First-principles data

When KInI3 (space group R-3) is calculated with N12, the Debye temperature derived from elastic moduli is 97.28 K.
We ran MACE-MPA-0 (machine-learned potential) on V$_2$Rh$_3$Pt (space group Cmmm) (+3% shear strain between [010] and [001]) and found that its strain energy E$_s$ is 4.695 meV per atom and its shearing stress is 3.535 GPa.
When Ag$_2$GeSSe$_2$ (space group Cmc2$_1$) is calculated with HSE06 hybrid DFT, the a-axis lattice constant is 12.45 Å, the unit cell dimension b is 7.244 Å, the c is 6.575 Å, the D$_{calc}$ is 5.356 g/cc, the mean nearest-neighbor separation is 2.397 Å and the min. Ag–1NN distance is 2.588 Å.
We ran PBEsol+D3(BJ) on C$_{34}$H$_{16}$ (space group P2$_1$/c) and found that its m$_h$* (harmonic average over directions) is 3.126 m0.